First-principles data

Task: estimate the r2SCAN result for CsLi2PbCl5 in P4/mmm.
Answer: high-frequency dielectric constant 3.28

Q: What does r²SCAN+rVV10 give for Ca3GeTe4 in R3m?
A: The magnetic moment is 0.0 μB per atom.

Task: estimate the r²SCAN+rVV10 result for Na2ZnSe2 in Cmc2_1.
Answer: dielectric factor 1/ε∞ − 1/ε_0 in the Fröhlich cooling rate 0.1012

Q: What does r2SCAN give for ThTiBr4Cl4 in I-4?
A: The high-frequency dielectric constant ε∞ (r2SCAN) is 3.68.

Task: estimate the PBE result for CaMg2Cd2 in P4/mbm.
Answer: mass density 4.15 g/cm3, signed distance to the hull of all other phases (positive above) 79 meV per atom, E_coh 1.42 eV per atom and DOS at the Fermi level 0.49 per eV per atom

Task: estimate the r2SCAN result for Ba2Hg2As in R-3m.
Answer: photon-energy span of the optically clear window above the lowest-lying plasmon mode 0.00 eV, width of the photon-energy interval showing hyperbolic behaviour 0.31 eV, C* 6, L* colour parameter 74, color coordinate a* -3 and b* value -5

Task: estimate the r2SCAN result for Hg2Mo2O7 in P-1.
Answer: formation energy per atom -1.6 eV per atom

Q: What does r²SCAN, of the electrons alone, at long wavelengths give for NaLiZnBr4 in Pna2_1?
A: The n_max − n_min is 0.020 and the refr. index is 1.682.